* the reactant complex of the gas-phase ligand exchange Ir(EtCp)(chd) + AlCl3 → Ir(chd)Cl + Al(EtCp)Cl2, singlet; chd: 1,3-cyclohexadiene: PW6B95-D3(BJ)//ωB97X-D3(BJ) (remark: not checked against measurements) relative enthalpy ΔH at 298 K (isolated reactants taken as zero) -73.7 kJ/mol